First-principles data

1. double perovskite Cs2NaBiF6: r²SCAN ∂E_g/∂p -5.2 meV/GPa, theoretical change in band gap per unit volumetric strain 0.19 eV, theoretical rate of change of the minimum vertical gap with the natural logarithm of volume -1.53 eV, modulus of hydrostatic compression 36.9 GPa
2. orthorhombic Ca3BiTe [Cmce, orthorhombic]: HSE theoretical energy band gap 0.58 eV
3. orthorhombic Ir2Zn2B [Cmcm, orthorhombic]: r²SCAN L* (CIELAB colour) 74, color coordinate a* -2, b* 2, CIELAB chroma C* 3
4. Sr2Pt4Ge3Sb [P-4m2]: r²SCAN orbital-resolved DOS at E_F for Sr 4d (eV⁻¹ per Sr atom) 0.37, orbital-resolved DOS at E_F for Pt 5d (eV⁻¹ per Pt atom) 0.32, orbital-resolved DOS at E_F for Ge 4s (eV⁻¹ per Ge atom) 0.072, orbital-resolved DOS at E_F for Ge 4p (eV⁻¹ per Ge atom) 0.47, orbital-resolved DOS at E_F for Sb 5s (eV⁻¹ per Sb atom) 0.050, orbital-resolved DOS at E_F for Sb 5p (eV⁻¹ per Sb atom) 0.33
5. tetragonal Fe5Ir [P4/mmm, tetragonal]: r²SCAN R at λ = 450 nm 51 %, R at λ = 550 nm 52 %, R at λ = 633 nm 53 %, R at λ = 650 nm 54 %
6. orthorhombic YNb4N6 [Cmcm, orthorhombic]: r²SCAN ε_2^inter(3 eV) 7.5, ε_2^inter(5 eV) 8.8
7. monoclinic CdCo2Br6 [C2/m, monoclinic]: r2SCAN+U+rVV10 m_dh* 5.0 m₀, hole effective density of states (Nv) at 300 K 2.8e+20 cm⁻³, valence-band separation E_v1 − E_v2 within the VBM spin channel 0.02 eV
8. yellow TlI: r2SCAN+rVV10 m_e* (DOS) 0.57 m₀, N_C (300 K) 1.1e+19 cm⁻³, energy distance from the lowest conduction band to the next 0.31 eV, hole effective mass m_h* 0.53 m₀, m_dh* 1.0 m₀, hole effective density of states (Nv) at 300 K 2.7e+19 cm⁻³